Calculated properties

AlCu [P-6m2, No. 187], point defect In_Cu, 1 out of 18 / r2SCAN / length of lattice vector a: 2.780 Å / unit cell dimension c: 4.090 Å / doped-site bond distance d_avg, averaged over the 12 nearest neighbours: 2.791 Å / volume change per atom: 3.275 %
WMg, (100)-oriented slab, ≈12-Å-thick layer / PBE / length of lattice vector a: 4.308 Å / b: 4.747 Å / average nearest-neighbor distance: 2.702 Å / thickness t measured between outermost atomic centres: 10.51 Å
SnZrTe4 [P-3m1, No. 164] / PBE+D3(BJ) / length of lattice vector a: 3.999 Å / unit cell dimension c: 12.95 Å
ZnMg5O6 [P2/m, No. 10], point defect Al_Zn, 1 out of 4 / PBE / length of lattice vector a: 5.231 Å / b: 3.024 Å / unit cell dimension c: 7.396 Å / doped-site bond distance d_avg, averaged over the 6 nearest neighbours: 1.998 Å / volume change per atom: 0.721 %
V5B2Si [I4/mcm, No. 140], point defect Cl_B, x_Cl = 12.5% / r2SCAN / length of lattice vector a: 5.807 Å / unit cell dimension c: 10.68 Å / mean nearest-neighbor distance dNN of the dopant site: 2.315 Å / volume change per atom: 1.427 %
MgZn4O5 [Imm2] / r2SCAN / length of lattice vector a: 3.226 Å / b: 16.10 Å / unit cell dimension c: 4.542 Å / calculated density: 5.149 g cm⁻³ / average nearest-neighbor distance: 1.967 Å / mean O–neighbor distance (4 nearest neighbors): 1.972 Å
InN, (11-20)-oriented slab, ≈7-Å-thick layer / PBE / length of lattice vector a: 5.777 Å / b: 6.188 Å / average nearest-neighbor distance: 2.123 Å / thickness t measured between outermost atomic centres: 5.483 Å
PbZnNP [P3m1, No. 156] / PBEsol / length of lattice vector a: 3.770 Å / unit cell dimension c: 6.109 Å / calculated density: 7.015 g cm⁻³ / average nearest-neighbor distance: 2.162 Å / shortest interatomic contact: 2.025 Å
MoW2NbSi8 [Cmmm, No. 65] / r2SCAN / length of lattice vector a: 4.561 Å / b: 7.896 Å / unit cell dimension c: 9.118 Å
Al2GaBSb4 [P3m1, No. 156], point defect Zn_Al (site 1 of 2), 1 out of 8 / PBEsol / length of lattice vector a: 4.142 Å / unit cell dimension c: 13.98 Å / doped-site bond distance d_avg, averaged over the 4 nearest neighbours: 2.561 Å / volume change per atom: -0.893 %
ordered Sn0.125Ge0.875 [P3m1, No. 156] / r2SCAN / length of lattice vector a: 4.083 Å / unit cell dimension c: 13.48 Å
ordered GeS0.5Se0.25Te0.25 [Pm, No. 6], point defect P_S (site 2 of 2), x_P = 12.5% / rev-vdW-DF2 / length of lattice vector a: 4.407 Å / b: 3.834 Å / unit cell dimension c: 11.10 Å / doped-site bond distance d_avg, averaged over the 3 nearest neighbours: 2.447 Å / volume change per atom: -0.446 %